hexagonal AlZn2Y [P6_3/mmc], in the unit cell of YPd2Al by PBEsol -> compression modulus 82 GPa
tetragonal P3Se3O2 [I4/mmm] by rev-vdW-DF2 -> average DOS within approximately ±0.4 eV of the Fermi level 0.165 states/eV per atom
cubic HoLiRb2F6 [Fm-3m] by r2SCAN+SOC -> magnetic moment 0.40 μ_B/atom
monoclinic ordered Hf0.25Zr0.75Si2 [Cm], chemically ordered, Imm2 by r2SCAN -> average DOS within approximately ±0.4 eV of the Fermi level 0.252 states/eV per atom, E − E(Cm ordering) -0.044 meV/atom
tetragonal AlGaInTe4 [P-4], ordering with P-4 symmetry, 67% of pairs unlike by PBEsol -> E_form -0.24 eV atom⁻¹
tetragonal NiRh5Ir4 [P4/mmm], -1.5% uniaxial deformation along [001], cell otherwise fixed by PBEsol -> average DOS within approximately ±0.2 eV of the Fermi level 1.197 states/eV per atom, strain-induced change in total energy 4.774 meV/atom, uniaxial stress (tension positive) -7.477 GPa
tetragonal Hf3Pb4O10 [I4/mmm] by mBJ -> computed bandgap 3.20 eV
monoclinic Fe7Hf2 [C2/m] by PET-OMat-S (machine-learned potential) -> minimum optical phonon frequency ω_min at the Γ point (imaginary modes negative) 90.56 1/cm
tetragonal Al6PtCoRu4 [P4/mmm] by PET-OMat-S (machine-learned potential) (remark: without LO-TO splitting) -> maximum zone-center phonon frequency (no LO-TO splitting) 360 1/cm
Ga7N2P5 [I-4m2], +2.25% uniaxial strain along [001] by GFN1-xTB (tight binding) -> strain-induced change in total energy 2.331 meV/atom, uniaxial stress (tension positive) 1.706 GPa
orthorhombic SnY4PTe2 [Cmmm], ordering with P2/m symmetry, 62% of pairs unlike by MACE-MPA-0 (machine-learned potential) -> total energy minus that of the P2/m configuration in which 46% of pairs are unlike 39.16 meV/atom
α-Ga2O3 [R-3c], biaxially strained by -1.2% in the (10-10) plane by r2SCAN -> computed bandgap 3.59 eV [measured: unstrained Ga2O3 (α, corundum, R-3c): band gap = 5.1 eV]